Formula & Theory & Valence offset (film less substrate) [eV] & Conduction offset (film less substrate) [eV] \\
\hline
orthorhombic CaCl2(110)/monoclinic Ta2O5(100) interface & r2SCAN+rVV10 with HSE06 band edges & 1.32 & 3.68 \\
Fm-3m CaF2(111) on R-3m Ba3As2O8(0001) & r2SCAN+rVV10 with HSE06 band edges & -3.76 & -0.538 \\
cubic TlBr(110)/cubic TiPtSn(110) interface & r2SCAN+rVV10 with HSE06 band edges & -1.31 & -0.669 \\
tetragonal K2PdCl4(001)/monoclinic TaON(100) interface & r2SCAN+rVV10 with HSE06 band edges & 1.61 & 1.58 \\